Calculated properties

Formula, Space group, System, Functional, Remark, Result
Ca3Cu8O11, P2/m, -, hybrid DFT (HSE06), -, Heyd–Scuseria–Ernzerhof (HSE06) bulk modulus B 109 GPa; elastic shear modulus μ at the HSE06 level 46 GPa; Young's modulus calculated with HSE06 121 GPa
Ti4Te5, C2/c, -, r2SCAN+rVV10, -, mean atomic volume 24 Å³ per atom
La3Sn, Cmcm, -, DFT (r2SCAN), -, formation enthalpy -0.5 eV/atom
CrZrSe3F, C2/m, -, r2SCAN+rVV10, -, formation enthalpy -1.7 eV/atom
YCo3Cu2, P6/mmm, -, DFT (r2SCAN), -, net magnetic moment μ 0.0 Bohr magnetons per atom
YNiBi, Pnma, -, DFT (r2SCAN), -, theoretical density 9.21 g/cm3; signed distance to the hull of all other phases (positive above) 163 meV per atom; cohesive energy 4.28 eV/atom; DOS(EF) 0.35 per eV per atom
TiRuO4, P21/c, -, DFT (r2SCAN), -, theoretical density 5.65 g/cm3; signed distance to the hull of all other phases (positive above) 50 meV per atom; cohesive energy 5.93 eV/atom
Fe3Ge, P63/mmc, -, DFT (r2SCAN), -, mean atomic volume 12 Å³ per atom
Rh2GaAs, Pmn21, (100) surface, DFT (r2SCAN), -, vacuum work function 4.7 eV
GeBO3, Cm, -, AFQMC on cohesion (with the RPA's size correction), -, E_coh (AFQMC) 5.68 eV/atom; correlation fraction of the cohesive energy (E_coh^corr/E_coh) 32 %
Co2Al3, I4/mmm, -, DFT (r2SCAN), not an altermagnet, maximum spin polarization of the current over all directions 0.00 %; maximal altermagnetic spin-splitting energy 0.00 eV; average altermagnetic spin splitting 0.000 eV
Cs3HSe2O8, C2/m, -, AFQMC on cohesion (with the RPA's size correction), -, E_coh (AFQMC) 3.70 eV/atom; correlation fraction of the cohesive energy (E_coh^corr/E_coh) 53 %
ZrTiVO6, Pmn21, -, r2SCAN+U, the magnetic order is undecided, maximum atomic magnetic moment μ_max 0.78 μ_B; volume magnetization μ0M 0.12 T; energy of the lowest non-ferromagnetic order relative to the ferromagnetic state 0.0 meV per magnetic atom
Cu2CSe3, C2, -, r2SCAN+rVV10, -, mean atomic volume 20 Å³ per atom
NdAlBi2, I4122, -, DFT (r2SCAN), -, formation enthalpy -0.6 eV/atom
MgTiTa2N4, Pmma, -, DFT (r2SCAN), -, mean atomic volume 10 Å³ per atom